V4Mo (space group R-3m), under an applied pressure of 16 GPa by GW (G₀W₀@PBEsol) → density of states within about 0.2 eV of the Fermi energy 1.254 states/eV per atom
MnFe2Si (space group Fm-3m), +2.4% shear strain between [110] and [001] by HSE06 hybrid DFT (remark: doubtful: the cells may be in different spin or electronic states, so their differences needn't come from the stated change) → density of states within about 0.2 eV of the Fermi energy 0.371 states/eV per atom, spin polarization ratio near the Fermi energy -30.79 %, max. atomic spin moment ms 3.730 μ_B, strain energy -80.02 meV/atom, shearing stress (τ) -5.233 GPa
ZrTiSe2Te2 (space group P3m1), +1% [11-20] uniaxial strain, lateral dimensions fixed by r2SCAN+D3(BJ) → density of states within about 0.2 eV of the Fermi energy 0.273 states/eV per atom, strain energy 0.713 meV/atom, uniaxial stress (+ tensile, − compressive) 0.920 GPa
VMnGa (space group I4mm), +1.5% [001] uniaxial strain, lateral dimensions fixed by DFT-LDA → density of states within about 0.2 eV of the Fermi energy 1.029 states/eV per atom, average Fermi velocity 2.119 10⁵ m/s, strain energy 2.140 meV/atom, uniaxial stress (+ tensile, − compressive) 4.321 GPa